DFT results

SrZrN2 (#166) / GW (G0W0 from r2SCAN) / theoretical band gap 1.16 eV
La3Mg4Ag2 (#174) / DFT-PBE / bulk modulus 41 GPa
ScMoNi6 (Pmm2) / DFT-r2SCAN / density 8.56 g/cm³ / energy above competing phases 24 meV/atom / cohesive energy 4.90 eV/atom / states at Fermi level 0.73 per eV per atom
Rb2Zr2SnS6 (#162), NSP calculation / DFT-r2SCAN / volume 28.7 Å³ per atom